First-principles data

Calculations on a (121)-oriented CaNi5Si2 surface (Immm) (no spin) with r2SCAN meta-GGA yield a surface energy of 1.68 J m⁻².
Calculations on the (310) surface of AgIn5S8 (F-43m) with r2SCAN meta-GGA (remark: perhaps lowered by a distortion) yield a surface energy of 0.49 J m⁻².
Calculations on a (001)-oriented Re2Se3S surface (P-1) with r2SCAN+rVV10 yield a surface energy of 0.18 J m⁻².
Calculations on a (0001)-oriented Hf5Sn3B surface (P6_3/mcm) with r2SCAN meta-GGA yield a surface energy of 1.77 J m⁻².
Calculations on a (10-12)-oriented HfZr3C2 surface (P-3m1) with r2SCAN meta-GGA yield a surface energy of 1.75 J m⁻².
Calculations on the (001) surface of Hf6Sn2O (P4/mnc) with r2SCAN meta-GGA yield a surface energy of 1.53 J m⁻².
Calculations on a (11-23)-oriented Mn12Ge5 surface (R32) with r2SCAN meta-GGA yield a surface energy of 1.43 J m⁻².
Calculations on a (310)-oriented Ti4NbN4 surface (I4/m) with r2SCAN meta-GGA yield a surface energy of 1.74 J m⁻².
With r2SCAN meta-GGA, we obtain for a (111)-oriented Sr2Sc2O5 surface (Cmce) (remark: perhaps lowered by a distortion) a surface energy of 0.85 J m⁻².
With r2SCAN meta-GGA, we obtain for a (310)-oriented Gd3Ni6Al2 surface (Im-3m) a surface energy of 1.60 J m⁻².
With r2SCAN+rVV10, we obtain for a (001)-oriented BaAg2SiTe4 surface (I222) (remark: perhaps lowered by a distortion) a surface energy of 0.39 J m⁻².
With r2SCAN meta-GGA, we obtain for the (111) surface of PtAu7 (Fm-3m) a surface energy of 0.99 J m⁻².
Calculations on a (10-11)-oriented ScFe6Ge6 surface (P6/mmm) with r2SCAN meta-GGA yield a surface energy of 1.46 J m⁻².
With r2SCAN meta-GGA, we obtain for a (11-1)-oriented LiGaGe2Se6 surface (Cc) a surface energy of 0.21 J m⁻².
With r2SCAN meta-GGA, we obtain for a (211)-oriented Rh2HfSi surface (Fm-3m) (remark: perhaps lowered by a distortion) a surface energy of 1.44 J m⁻².
With r2SCAN meta-GGA, we obtain for a (211)-oriented BaCd4Ge2 surface (P4_2/mnm) a surface energy of 0.55 J m⁻².
Calculations on a (021)-oriented AgZnGaS3 surface (C222_1) with r2SCAN meta-GGA yield a surface energy of 0.50 J m⁻².
With r2SCAN meta-GGA, we obtain for a (10-17)-oriented NbMo6 surface (R-3m) a surface energy of 2.97 J m⁻².
With r2SCAN+rVV10, we obtain for a (20-1)-oriented BiIn3S6 surface (P2_1/m) a surface energy of 0.54 J m⁻².
Calculations on a (102)-oriented Hf2AlGe3 surface (Amm2) with r2SCAN meta-GGA yield a surface energy of 1.48 J m⁻².
With r2SCAN meta-GGA, we obtain for a (112)-oriented Zr3TiO8 surface (I-42m) a surface energy of 1.39 J m⁻².
With r2SCAN meta-GGA, we obtain for the (211) surface of ZnSnSb2 (I-42d) a surface energy of 0.54 J m⁻².
Calculations on the (001) surface of naumannite (disilver selenide) with r2SCAN meta-GGA yield a surface energy of 0.44 J m⁻².
Calculations on a (01-12)-oriented Hf2CuGa3 surface (P3m1) with r2SCAN meta-GGA yield a surface energy of 1.57 J m⁻².